DFT results

Calculations on gaseous NbO(OH)(OiPr)2 (name: hydroxodiisopropoxooxoniobium) with ωB97X-D3(BJ) yield a zero-point energy of 5.831 eV.

With r2SCAN+rVV10, we obtain for vacancy-compensated Zn-doped Pca2₁ ZrO2, Zn on 3.12% of cation sites and vacancies on 1.56% of O sites (Zr31ZnO63 SQS (one configuration), (001) film strained biaxially by +2%, collective polarization reversal with role reversal of polar and spacer layers) (remark: not checked against measurements) an energy of the reversed state relative to the start, with the dopants left in place of 11.7 meV per formula unit and a spontaneous polarization (half the charge switched along c) of 41.3 μC/cm².

With PBEsol on HSE06 geometries, we obtain for C at the B position complexed with a N vacancy defect (CB–VN) in hexagonal BN (at the measured lattice, charge +1, spin 1/2, about C2v symmetry, nucleus: B with 3 N at 1.44 to 1.45 Å, 5.16 Å from the atom with the most spin, mean of 2 alike) an isotropic ¹¹B hyperfine coupling a of 7.64 MHz, an axial ¹¹B hyperfine coupling b (A∥ = a + 2b) of 1.04 MHz, a quadrupole coupling eQVzz/h of ¹¹B of 3.46 MHz and a net spin on the atom (in its Voronoi cell) of 0.007 electrons.

Calculations on cubic (B1) ZnO with 4.17% Li on the cation sublattice and 2.08% compensating vacancies on the O sublattice (stress-free, Zn46Li2O47 SQS supercell, one configuration) with LDA (remark: the same calculation in HSE06 missed its lab check) yield a theoretical band gap (counting any defect levels) of 0.92 eV.

Calculations on the band of the antisymmetric La-O stretch of O bonded to Hf and three La (one mode per cell) at the reacting site after the step HfCl4 → HfCl3* + Cl* on clean h-La2O3(0001) surface (1.2 nm² supercell) with rev-vdW-DF2 (remark: not checked against measurements; other bonds also changed, which the equation doesn't show; the product may have lower forms; less sure, as it couples to atoms that were held) yield an infrared intensity (per cell, field normal to the surface) of 4.8 km/mol.

With r2SCAN+rVV10, we obtain for Sr on As's site in monoclinic As2Se3 (P21/c) (on the 4e site with 3 Se neighbours at a mean 2.42 Å) a distance from the Sr atom to its nearest neighbour, Se (charge +3) of 3.04 Å, a displacement of the Sr atom from the lattice site (charge +3) of 1.42 Å, a distance from the Sr atom to its nearest neighbour, Se (charge +1) of 3.07 Å, a displacement of the Sr atom from the lattice site (charge +1) of 1.26 Å, a distance from the Sr atom to its nearest neighbour, Se (charge -1) of 3.00 Å and a displacement of the Sr atom from the lattice site (charge -1) of 0.84 Å.

Calculations on an ordered monolayer of the carboxylic acid C13H26O2 (R-COOH → RCOO* + H*, R = dodecyl, H* on a surface anion) on bare β-Ga2O3(010) (2-molecule cell, 2.91 molecules/nm²) with rev-vdW-DF2 (remark: this kind of calculation missed its lab check) yield a monolayer thickness (from the uncoated surface's top atom to the molecules', not counting H) of 10.2 Å.

With r2SCAN ΔSCF on HSE06 geometries, we obtain for a Ga atom (bonded to 3 N at 1.99 to 2.03 Å and 1 Si at 2.53 Å; 0.0 Å from the defect's centre; 0.5 Å into the Al0.25Ga0.75N from the interface at the metal face (0001) of Al0.25Ga0.75N) at a Ga dangling bond (backed by three N) (charge -1; 0.5 Å into the Al0.25Ga0.75N from the interface at the metal face (0001) of Al0.25Ga0.75N) in a stack of Si3N4 on the polar faces of Al0.25Ga0.75N (remark: atoms' shifts narrowly missed their lab check; one small model of the interface; the defect has rebonded away from its first site) a core-level Ga 2p binding-energy shift (relative to the mean line inside the Al0.25Ga0.75N without the defect) of -0.53 eV.